Task: estimate the DFT (PBEsol) result for MoFeRh14 [P4/mmm].
Answer: electronic DOS in a window of about ±0.4 eV centered on the Fermi energy 1.196 states/eV per atom, degree of spin polarisation around E_F 3.40 % and max. atomic spin moment m_s 2.917 μ_B